First-principles data

[r2SCAN+U] olivine-type LiMnAsO4, (0 1 0) surface: surface energy = 0.75 J/m2
[r2SCAN+rVV10] CuMg2GaS4 (I-42m): volume = 20.4 Å³/atom
[PBEsol] Au12 Bi16 Ga1 La11 (P-4): calculated band gap = 0.00 eV
[r2SCAN+rVV10] La3 O1 Si2 (C2/c): energy of formation = -1.52 eV/atom
[PBEsol] Ag3 Ga8 Y3 (Immm), (0 1 2) surface: surface energy = 1.16 J/m2
[r2SCAN] Ir8As23P (Pm): volume = 19.2 Å³/atom
[r2SCAN+rVV10] ferroelectric orthorhombic ZrO2, (2 1 0) surface: semilocal electron affinity = 2.44 eV, semilocal ionisation energy = 6.84 eV; vs expt.: ZrO2 (phase not stated): electron affinity 2.07 eV
[r2SCAN] As2 Mn1 Ru1 (P21/m), (1 0 -1) surface (remark: on (10−1), O next to Mn, H to As): barrier to splitting adsorbed H2O in r2SCAN = 0.69 eV, transition-state energy for splitting H2O in r2SCAN = -0.039 eV